Computed values

K3SrCm2O6 (C2/m) by DFT (r2SCAN) -> formation energy per atom including spin-orbit coupling -2.592 eV/atom, DOS(EF) (with SOC) 0.44 per eV per atom
monoclinic Ra5CmO6 (C2/m, no. 12) by DFT (r2SCAN) -> formation energy per atom including spin-orbit coupling -2.584 eV/atom, DOS(EF) (with SOC) 0.19 per eV per atom
rhombohedral LuCmN2 (R-3m, no. 166) by DFT (r2SCAN) -> formation energy per atom including spin-orbit coupling -1.787 eV/atom, DOS(EF) (with SOC) 0.07 per eV per atom
hexagonal Cm2Cu2I (P-6m2, no. 187) by r²SCAN+rVV10 -> formation energy per atom including spin-orbit coupling -0.546 eV/atom, DOS(EF) (with SOC) 0.46 per eV per atom
CmTe2 (P4/nmm) by r²SCAN+rVV10 -> formation energy per atom including spin-orbit coupling -1.307 eV/atom, DOS(EF) (with SOC) 0.18 per eV per atom